Simulation summary

Formula & System & Method & Remark & Result \\
\hline
amorphous Al$_2$O$_3$ with 7.2 OH per 100 Å² of surface & reaction C6H12BO3* + H* → C6H13BO3 at a full inhibitor layer of pinacolborane (bound by HBpin + H* → BC6H12O2* + H2; 2.7 per nm²), 1.11 nm² surface unit cell & HSE06-D3(BJ)//r2SCAN+rVV10 & r2SCAN+rVV10 missed its lab check on layers' densities and losses; one patch of a glass that a learned potential made; the slab has a lower form & activation barrier 0.74 eV; reaction energy (to the adsorbed products) 0.61 eV; reaction energy (to the separated products) 1.53 eV; desorption energy of the gaseous product 0.91 eV \\
amorphous HfO2 with 6.7 F per nm² & reaction Mo(CO)6 → Mo(CO)5* + CO, 1.19 nm² cell, gas at 10 Pa & transition-state theory on r2SCAN+rVV10 & this method missed its lab check on sticking probabilities; one patch of a glass that a learned potential made; the slab has a lower form & log10 of the reverse rate constant in s⁻¹ (250 °C) 8.8; log10 of the reaction probability per collision (250 °C) -9.6 \\
Ru (0001), bare & reaction Cu(hfac)2 → Cu(hfac)* + hfac* (Cu(hfac)2 = bis(hexafluoroacetylacetonato)copper) at a full inhibitor layer of aniline (bound by aniline → C6H6N* + ½ H2; 1.9 per nm²), 1.57 nm² supercell, gas pressure 10 Pa & transition-state theory on rev-vdW-DF2//r2SCAN+rVV10 & not checked against measurements; from a constrained structure, not a true saddle; with estimated vibrations & log10 of the reverse rate constant in s⁻¹ (250 °C) 6.2; log10 of the reaction probability per collision (250 °C) 0.0 \\
unpassivated (111)-oriented CoSi$_2$ with a terminal Si-Co-Si trilayer & reaction [C6H6N]* + Ru(tmm)(CO)3 → [C6H6N]Ru(tmm)(CO)2* + CO (Ru(tmm)(CO)3 = tricarbonyl(trimethylenemethane)ruthenium) at a full inhibitor layer of aniline (bound by aniline → C6H6N* + H*; 3.6 per nm²), 1.10 nm² supercell, gas pressure 10 Pa & transition-state theory on r2SCAN+rVV10 & not checked against measurements; from a constrained structure, not a true saddle; the final products' energy is unknown; with estimated vibrations & log10 of the net rate per site in s⁻¹, ignoring competing reactions (150 °C) -60.3; log10 of the net rate per site in s⁻¹, ignoring competing reactions (250 °C) -49.3; log10 of the net rate per site in s⁻¹, ignoring competing reactions (350 °C) -41.9 \\